Simulation summary

Q: What does PBEsol on r2SCAN+rVV10 geometries give for perovskite BaSnO3 ((001) film at -3% biaxial strain, space group I4/mcm, pseudocubic axes a ≤ b) (remark: not checked against measurements)?
A: The average Born effective charge of Ba along the a axis is 2.79 e, the average Born effective charge of Ba along the b axis is 2.79 e, the average Born effective charge of Ba along the c axis is 2.81 e, the average Born effective charge of Sn along the a axis is 4.35 e, the average Born effective charge of Sn along the b axis is 4.35 e and the average Born effective charge of Sn along the c axis is 4.49 e.

Task: estimate the PBEsol on r2SCAN+rVV10 geometries result for the perovskite polymorph of BaTiO3 ((001) thin film at a biaxial misfit strain of +1%, Amm2 symmetry, a ≤ b in pseudocubic notation) (remark: not checked against measurements).
Answer: average Born effective charge of Ba along the a axis 2.82 e, average Born effective charge of Ba along the b axis 2.82 e, average Born effective charge of Ba along the c axis 2.74 e, average Born effective charge of Ti along the a axis 5.80 e, average Born effective charge of Ti along the b axis 5.80 e and average Born effective charge of Ti along the c axis 6.87 e